Simulation summary

A sheet of CoTeBr [Pmmn, orthorhombic] (thickness 1 layer) was studied in rVV10, where its density of states within about 0.2 eV of the Fermi energy equals 0.413 states/eV per atom, its spin polarization ratio near the Fermi energy equals -3.51 % and its largest single-site spin moment (m_max) equals 0.167 μ_B.